Calculated properties

At the r²SCAN level, a neutral vacancy on the nickel sublattice (V_Ni) (next to 8 Ir and 4 Ni) in Ir4Ni5 (I4/mmm) (simulation box of 27 atoms) shows an average outward displacement of the defect's nearest neighbors of -0.029 Å and a displacement d_max of the most displaced host atom of 0.061 Å.
According to HSEsol, the (001) surface of K2HgCl4 (C2/m) (t_film = 13.8 Å) has a computed E_g (direct) of 4.150 eV.
According to HSE06, the (10-10) surface of Mg5Bi (P-62m) (t_film = 19.2 Å) has a work function φ of 3.4 eV.
According to r2SCAN-L, a neutral As vacancy (site 1 of 2) in Y4As3Te (P63/mmc) (48-atom cell, from the pure elements) (remark: doubtful: it includes the strain energy of another functional's geometry) has an E_f of 4.0 eV.
At the LDA level, PtGaSi (P4/nmm) shows a N(E) within ~0.2 eV of E_F of 0.335 states/eV per atom.
At the optB88-vdW level, the (100) surface of Cs2PdHgCl6 (I4/mmm) (t_film = 14.8 Å) shows an E_vac − E_CBM of 4.8 eV.
At the r²SCAN level, a neutral S vacancy (site 2 of 2) in BaCu2S2 (Pnma) (40-atom cell) shows an average outward displacement of the defect's nearest neighbors of -0.554 Å and a displacement d_max of the most displaced host atom of 2.420 Å.
At the PET-OMat-S (machine-learned potential) level, LaY2Sc2 (P4/mbm) shows a G_VRH of 21.84 GPa, an E_Hill of 55.08 GPa, a stiffness matrix element C11 of 62.88 GPa, a stiffness matrix element C12 of 26.45 GPa, a stiffness matrix element C13 of 27.29 GPa and a stiffness matrix element C33 of 57.91 GPa.
According to LDA, Sn substituting for Sc in ScInN2 (Pmc21) (1 in 8) (remark: doubtful: it includes the strain energy of another functional's geometry) has a ΔE_sub of 4.5 eV.
At the PBEsol level, Cd substituting for Ga in TaPt9Ga2 (P4/mmm) (1 in 8) shows a N(E) within ~0.4 eV of E_F of 0.436 states/eV per atom.
At the SevenNet-0 (machine-learned potential) level, LiCuZnHfS4 (P222) shows a ΔE_f of -1.0 eV per atom.
At the PET-MAD-S 1.6 (machine-learned potential) level, SrMgSi4 (P6/mmm) shows a ΔE_f of 0.0 eV per atom.
At the HSE12s level, a thin film exposing the (001) face of Sc3GeS2 (parent-cubic {110} orientation, with a thickness of about 11 Å) shows a computed energy band gap of 0.0 eV.
According to r²SCAN, the (010) surface of Ca3Mg2Ga4 (C2/m) (t_film = 9.0 Å) has a computed energy band gap of 0.0 eV.
At the PBEsol level, FrLiZnSe2 (I-4m2) shows an electron effective mass m* of 0.16 m_0.
At the MACE-MPA-0 (machine-learned potential) level, a neutral vacancy on the aluminum sublattice (V_Al) (site 2 of 2) in Co2NiCuAl4 (Amm2) (vs. pure elements, 32 atoms/cell) shows an E_f of 2.4 eV.
According to HSE06, Hf2NbAg (P4/mmm) has a computed energy band gap of 0.0 eV.
At the r²SCAN level, CrRh3 (I4/mmm) shows a magnetization M of 0.5 μ_B/atom.
At the HISS level, the (100) surface of YNbSi (I4/mmm) (t_film = 5.9 Å) shows a computed energy band gap of 0.0 eV.
At the PBEsol level, BaRa3F8 (Pm-3m) shows a direction-averaged hole mass m_h (harmonic mean) of 3.108 m_0, a G_VRH of 23.40 GPa, an E_Hill of 61.84 GPa, a highest Γ-point phonon frequency of the simulation cell of 307.2 cm-1, a ΔH_mix relative to RaF2 (Fm-3m) and BaF2 (Fm-3m) of 2.252 meV/atom and a Poisson's ratio ν_H in the Hill approximation of 0.321.
According to HSE06, the (101) surface of CdO (cadmium monoxide) (I4/m) (t_film = 10.4 Å) has an E_vac − E_VBM of 6.4 eV.
According to PBEsol, a neutral vacancy on the hafnium sublattice (V_Hf) (site 4 of 4) in Hf7ZrN8 (P-1) (simulation box of 32 atoms) has a N(E) within ~0.4 eV of E_F of 0.255 states/eV per atom.
According to HSE06, URe3O12 (Im-3m) (remark: doubtful: it includes the strain energy of another functional's geometry) has a ΔH_mix relative to UO3 (Pm-3m) and ReO3 (Pm-3m) of 146.8 meV/atom.
At the vdW-DF-C09 level, the (101) surface of IrNiSn4 (P4/mmm) (t_film = 7.2 Å) shows a work function φ of 4.2 eV.
According to r²SCAN, Mn2CoNi12 (C2/m) has a ΔE_f of 0.0 eV per atom.
At the HSE06 level, Mn6Ge2P (P-62m) (remark: doubtful: it includes the strain energy of another functional's geometry) shows a ΔE_f of 0.0 eV per atom.
At the mBEEF level, a neutral La-on-Pt antisite (site 1 of 3) in La2Pt4GeSi3 (P-4m2) (30-atom cell) shows a N(E) within ~0.4 eV of E_F of 0.439 states/eV per atom.
At the LDA level, S substituting for Se (6-fold site) in Sb10Se3 (R-3m) (1 in 12) (remark: doubtful: it includes the strain energy of another functional's geometry) shows a ΔE_sub of -0.1 eV.
According to HSE06, a neutral vacancy on the aluminum sublattice (V_Al) in YScPt4Al2 (P-6m2) (simulation box of 32 atoms) has a N(E) within ~0.4 eV of E_F of 0.414 states/eV per atom.
According to PET-OMat-S (machine-learned potential), a cobalt substitutional on niobium (Co_Nb) in NbS (niobium(II) sulfide) (P3m1) (sublattice concentration 1/18) has a ΔE_sub of 1.1 eV.
According to HSE06, the (010) surface of LiC2HO2 (P-1) (t_film = 9.4 Å) has a computed E_g (direct) of 4.819 eV.
At the PBEsol+DMFT level, a neutral vacancy on the tantalum sublattice (V_Ta) (next to 12 Fe, 1 Mg and 3 Ta) in MgTa3Fe8 (P3m1) (simulation box of 36 atoms) shows a max. long-lived d moment (PM state) of 0.868 μB and a largest equal-time local magnetic moment of any d shell of 1.946 μB.